DFT results

Formula; System; Theory; Remark; Result
the reaction Al(acac)* → Al* + acac* on Al/Cu-terminated θ-CuAl2(101); acac: acetylacetonate; harmonic transition-state theory on RPBE//rev-vdW-DF2; DFT didn't follow the whole path; "log10 of the forward rate constant in s⁻¹ (200 °C) 7.6; log10 of the forward rate constant in s⁻¹ (300 °C) 8.8; log10 of the forward rate constant in s⁻¹ (400 °C) 9.6; log10 of the backward rate constant in s⁻¹ (300 °C, per site at unit coverages) 6.5"
the reaction Si(CH3)3* → Si(CH3)2* + CH3* on Co(0001); -; harmonic transition-state theory on optB88-vdW//rev-vdW-DF2; the same calculation in rev-vdW-DF2 missed its lab check on barriers; "log10 of the forward rate constant in s⁻¹ (200 °C) 7.2; log10 of the forward rate constant in s⁻¹ (300 °C) 8.0; log10 of the forward rate constant in s⁻¹ (400 °C) 8.6; log10 of the backward rate constant in s⁻¹ (300 °C, per site at unit coverages) 7.7"
reaction Ir(C2H4)2(Cp)* → Ir(C2H4)(Cp)* + C2H4* on Ir(211); -; harmonic transition-state theory on optB88-vdW//rev-vdW-DF2; "the same calculation in rev-vdW-DF2 missed its lab check on barriers; an adsorbate's ring lies on the surface, and has nearly left its metal; it probably has a faster way to split; only an estimate, as no saddle converged; further bonds break past the saddle"; "log10 of the forward rate constant in s⁻¹ (200 °C) 9.1; log10 of the forward rate constant in s⁻¹ (300 °C) 9.7; log10 of the forward rate constant in s⁻¹ (400 °C) 10.2; log10 of the backward rate constant in s⁻¹ (300 °C, per site at unit coverages) 5.8"
the reaction Rh(C2H4)2(acac)* → Rh(C2H4)2* + acac* on Rh(111) precovered with 5.1 C2H5 per nm²; 1.57 nm² cell, acac: acetylacetonate; harmonic transition-state theory on rev-vdW-DF2; "this method missed its lab check on clean surfaces' barriers; DFT didn't follow the whole path; may be too fast, as any rise to the separated fragments isn't counted"; "log10 of the forward rate constant in s⁻¹ (200 °C) -14.8; log10 of the forward rate constant in s⁻¹ (300 °C) -9.9; log10 of the forward rate constant in s⁻¹ (400 °C) -6.5; log10 of the reaction probability per collision from the gas (300 °C, if the layer doesn't block it) -22.1"
reaction SiH3CH3* → SiH2CH3* + H* on Ru/Si-terminated CsCl-type RuSi(110) with 8.2 CH3 per nm² preadsorbed; 0.97 nm² surface supercell; harmonic transition-state theory on r²SCAN+rVV10//rev-vdW-DF2; "the same calculation in rev-vdW-DF2 missed its lab check on clean surfaces' barriers; the surface itself rearranges; the layer rearranges into a higher form than its reference, and a lower one may exist"; "log10 of the forward rate constant in s⁻¹ (200 °C) 10.0; log10 of the forward rate constant in s⁻¹ (300 °C) 10.6; log10 of the forward rate constant in s⁻¹ (400 °C) 11.0; log10 of the backward rate constant in s⁻¹ (300 °C, per site at unit coverages) 6.3; log10 of the reaction probability per collision from the gas (300 °C, if the layer doesn't block it) -4.6"
decomposition of CoH(PF3)4* to Co(PF3)4* + H* over Co/Si-terminated CoSi(100) in the presence of preadsorbed atomic iodine (3.8 atoms/nm²); 1.56 nm² surface supercell; harmonic transition-state theory on optB88-vdW//rev-vdW-DF2; "the same calculation in rev-vdW-DF2 missed its lab check on clean surfaces' barriers; the search may have missed a lower arrangement of the layer; may be too fast, as any rise to the separated fragments isn't counted"; "log10 of the forward rate constant in s⁻¹ (200 °C) 5.4; log10 of the forward rate constant in s⁻¹ (300 °C) 6.6; log10 of the forward rate constant in s⁻¹ (400 °C) 7.4"
surface reaction (CH3)3CNH2_ads → (CH3)3CNH_ads + H_ads on Mo(110) with 1.8 × 10¹⁴ cm⁻² of preadsorbed CH2CHCHCH2; 1.12 nm² surface supercell; harmonic transition-state theory on RPBE//rev-vdW-DF2; "the layer has a lower arrangement that the search missed; may be too fast, as any rise to the separated fragments isn't counted"; "log10 of the forward rate constant in s⁻¹ (200 °C) 5.9; log10 of the forward rate constant in s⁻¹ (300 °C) 7.1; log10 of the forward rate constant in s⁻¹ (400 °C) 8.0"
the reaction CH2C(O)CHC(O)O* → CH2C(O)CHCO* + O* on Pt(111); -; harmonic transition-state theory on optB88-vdW//rev-vdW-DF2; the same calculation in rev-vdW-DF2 missed its lab check on barriers; "log10 of the forward rate constant in s⁻¹ (200 °C) -0.2; log10 of the forward rate constant in s⁻¹ (300 °C) 2.1; log10 of the forward rate constant in s⁻¹ (400 °C) 3.7; log10 of the backward rate constant in s⁻¹ (300 °C, per site at unit coverages) 3.6"
the reaction Al(CH3CH(CH2)CH3)2(iPr-amd)* → Al(CH3CH(CH2)CH3)(iPr-amd)* + CH3CH(CH2)CH3* on Al/Cu-terminated η2-CuAl(001) (axes b < c < a); iPr-amd: N,N'-diisopropylacetamidinate; harmonic transition-state theory on rev-vdW-DF2; this method missed its lab check on barriers; "log10 of the forward rate constant in s⁻¹ (200 °C) 10.8; log10 of the forward rate constant in s⁻¹ (300 °C) 11.4; log10 of the forward rate constant in s⁻¹ (400 °C) 11.7; log10 of the backward rate constant in s⁻¹ (300 °C, per site at unit coverages) 1.0; log10 of the reaction probability per collision from the gas (300 °C) 0.0"
reaction Al(Me-amd)(C2H5)2* → Al(Me-amd)(C2H5)* + C2H5* on Al-terminated Ni2Al3(10-11); Me-amd: N,N'-dimethylacetamidinate; harmonic transition-state theory on r²SCAN+rVV10//rev-vdW-DF2; "the same calculation in rev-vdW-DF2 missed its lab check on barriers; further bonds break past the saddle"; "log10 of the forward rate constant in s⁻¹ (200 °C) 5.8; log10 of the forward rate constant in s⁻¹ (300 °C) 7.3; log10 of the forward rate constant in s⁻¹ (400 °C) 8.3; log10 of the backward rate constant in s⁻¹ (300 °C, per site at unit coverages) -1.2; log10 of the reaction probability per collision from the gas (300 °C) 0.0"
the reaction Mo(HBr)NBr3* → MoNBr3* + HBr* on Mo/N-terminated β-Mo2N(001); -; harmonic transition-state theory on optB88-vdW//rev-vdW-DF2; "the same calculation in rev-vdW-DF2 missed its lab check on barriers; the program warned about an electronic state; no saddle was found on the path"; "log10 of the forward rate constant in s⁻¹ (200 °C) 10.1; log10 of the forward rate constant in s⁻¹ (300 °C) 10.9; log10 of the forward rate constant in s⁻¹ (400 °C) 11.4; log10 of the backward rate constant in s⁻¹ (300 °C, per site at unit coverages) 9.5"
reaction ZrCpCl3* + Al* → ZrCpCl2* + AlCl* on Al-terminated D023-ZrAl3(110); -; harmonic transition-state theory on rev-vdW-DF2; this method missed its lab check on barriers; "log10 of the forward rate constant in s⁻¹ (200 °C, per site at unit coverages) 6.6; log10 of the forward rate constant in s⁻¹ (300 °C, per site at unit coverages) 7.7; log10 of the forward rate constant in s⁻¹ (400 °C, per site at unit coverages) 8.5; log10 of the backward rate constant in s⁻¹ (300 °C, per site at unit coverages) 5.7"
surface reaction IrF6(ads) → IrF5(ads) + F(ads) on Al/Ir-terminated IrAl(110) initially covered with C2H5 at 3.9 per nm²; 1.02 nm² surface supercell; harmonic transition-state theory on r²SCAN+rVV10//rev-vdW-DF2; "the same calculation in rev-vdW-DF2 missed its lab check on clean surfaces' barriers; may be too fast, as any rise to the separated fragments isn't counted"; "log10 of the forward rate constant in s⁻¹ (200 °C) 12.5; log10 of the forward rate constant in s⁻¹ (300 °C) 12.5; log10 of the forward rate constant in s⁻¹ (400 °C) 12.5; log10 of the reaction probability per collision from the gas (300 °C, if the layer doesn't block it) 0.0"
reaction Ru(Me-amd)2(CO)2* + O* → Ru(Me-amd)2(CO)* + CO2* on Ru(0001) precovered with 7.5 O per nm²; 1.59 nm² cell, Me-amd: N,N'-dimethylacetamidinate; harmonic transition-state theory on optB88-vdW//rev-vdW-DF2; "the same calculation in rev-vdW-DF2 missed its lab check on clean surfaces' barriers; the barrier may be far too high, as the path may not begin at the reactant's lowest pose; the barrier may be too low, as DFT didn't follow the whole path; DFT didn't follow the whole path; may be too fast, as any rise to the separated fragments isn't counted"; "log10 of the forward rate constant in s⁻¹ (200 °C, per site at unit coverages) -5.9; log10 of the forward rate constant in s⁻¹ (300 °C, per site at unit coverages) -2.5; log10 of the forward rate constant in s⁻¹ (400 °C, per site at unit coverages) -0.1"
Hf(NH)I3* → HfNI3* + H* on Hf/N-terminated HfN(100); -; harmonic transition-state theory on optB88-vdW//rev-vdW-DF2; the same calculation in rev-vdW-DF2 missed its lab check on barriers; "log10 of the forward rate constant in s⁻¹ (200 °C) -4.5; log10 of the forward rate constant in s⁻¹ (300 °C) -1.5; log10 of the forward rate constant in s⁻¹ (400 °C) 0.6; log10 of the backward rate constant in s⁻¹ (300 °C, per site at unit coverages) -0.5"
reaction NiCp(NO)* → Ni(cyclo[CCHCHCHCH])(NO)* + H* on Ni/Si-terminated NiSi(010) (axes b < a < c); -; harmonic transition-state theory on RPBE//rev-vdW-DF2; -; "log10 of the forward rate constant in s⁻¹ (200 °C) -2.7; log10 of the forward rate constant in s⁻¹ (300 °C) -0.1; log10 of the forward rate constant in s⁻¹ (400 °C) 1.8; log10 of the reaction probability per collision from the gas (300 °C) -6.2"
the reaction NH2* + O* → NH* + OH* on Sc/Si-terminated ScSi(010) (axes c < a < b); -; harmonic transition-state theory on optB88-vdW//rev-vdW-DF2; the same calculation in rev-vdW-DF2 missed its lab check on barriers; "log10 of the forward rate constant in s⁻¹ (200 °C, per site at unit coverages) 1.8; log10 of the forward rate constant in s⁻¹ (300 °C, per site at unit coverages) 3.7; log10 of the forward rate constant in s⁻¹ (400 °C, per site at unit coverages) 5.1; log10 of the backward rate constant in s⁻¹ (300 °C, per site at unit coverages) 10.3"
the reaction C2H6* → 2 CH3* on Al/Ru-terminated RuAl(110); -; harmonic transition-state theory on rev-vdW-DF2; "this method missed its lab check on barriers; only an estimate, as no saddle converged"; "log10 of the forward rate constant in s⁻¹ (200 °C) -9.7; log10 of the forward rate constant in s⁻¹ (300 °C) -5.9; log10 of the forward rate constant in s⁻¹ (400 °C) -3.2; log10 of the backward rate constant in s⁻¹ (300 °C, per site at unit coverages) -4.7; log10 of the reaction probability per collision from the gas (300 °C) -17.5"
decomposition of surface-bound CH3C(CH3)OH to surface-bound CH3C(CH2)OH and hydrogen adatom on W(110); -; harmonic transition-state theory on rev-vdW-DF2; this method missed its lab check on barriers; "log10 of the forward rate constant in s⁻¹ (200 °C) 9.7; log10 of the forward rate constant in s⁻¹ (300 °C) 10.3; log10 of the forward rate constant in s⁻¹ (400 °C) 10.7; log10 of the backward rate constant in s⁻¹ (300 °C, per site at unit coverages) 1.4"
the reaction (Cp)* → cyclo[CCHCHCHCH]* + H* on Si/Ti-terminated C54-TiSi2(131) (axes a < b < c); -; harmonic transition-state theory on r²SCAN+rVV10//rev-vdW-DF2; the same calculation in rev-vdW-DF2 missed its lab check on barriers; "log10 of the forward rate constant in s⁻¹ (200 °C) -2.1; log10 of the forward rate constant in s⁻¹ (300 °C) 0.5; log10 of the forward rate constant in s⁻¹ (400 °C) 2.3; log10 of the backward rate constant in s⁻¹ (300 °C, per site at unit coverages) 1.2"
scission of Mo(CO)6* into Mo(CO)5* and CO* on Si-terminated MoSi2 (112) in its tetragonal form, precovered with 4.8 I atoms per nm²; 1.65 nm² surface supercell; harmonic transition-state theory on rev-vdW-DF2; "this method missed its lab check on clean surfaces' barriers; may be too fast, as any rise to the separated fragments isn't counted"; "log10 of the forward rate constant in s⁻¹ (200 °C) -1.6; log10 of the forward rate constant in s⁻¹ (300 °C) 0.8; log10 of the forward rate constant in s⁻¹ (400 °C) 2.5; log10 of the reaction probability per collision from the gas (300 °C, if the layer doesn't block it) -13.1"
the reaction Co(CH2CHCH2)(CO)3* → Co(CH2CHCH2)(CO)2* + CO* on Si-terminated CoSi2(111) precovered with 6.1 CH2CHCH2 per nm²; 1.49 nm² cell; harmonic transition-state theory on rev-vdW-DF2; "this method missed its lab check on clean surfaces' barriers; the surface itself rearranges; a lower path may have been missed; may be too fast, as any rise to the separated fragments isn't counted"; "log10 of the forward rate constant in s⁻¹ (200 °C) 0.6; log10 of the forward rate constant in s⁻¹ (300 °C) 3.1; log10 of the forward rate constant in s⁻¹ (400 °C) 4.8; log10 of the reaction probability per collision from the gas (300 °C, if the layer doesn't block it) -10.3"
SiH3Cl* → SiH2Cl* + H* elementary reaction on Si-terminated IrSi ((011) facet, axes b < a < c) with an Si precoverage of 7.6 per nm²; 1.57 nm² surface supercell; harmonic transition-state theory on RPBE//rev-vdW-DF2; the reactant is unbound in this method, so this means little; "log10 of the forward rate constant in s⁻¹ (200 °C) 8.9; log10 of the forward rate constant in s⁻¹ (300 °C) 9.4; log10 of the forward rate constant in s⁻¹ (400 °C) 9.7"
decomposition of surface-bound SiCl4 to surface-bound SiCl3 and chlorine adatom on Ni(111); -; harmonic transition-state theory on r²SCAN+rVV10//rev-vdW-DF2; the same calculation in rev-vdW-DF2 missed its lab check on barriers; "log10 of the forward rate constant in s⁻¹ (200 °C) 9.1; log10 of the forward rate constant in s⁻¹ (300 °C) 9.6; log10 of the forward rate constant in s⁻¹ (400 °C) 10.1; log10 of the backward rate constant in s⁻¹ (300 °C, per site at unit coverages) -7.0; log10 of the reaction probability per collision from the gas (300 °C) -1.4"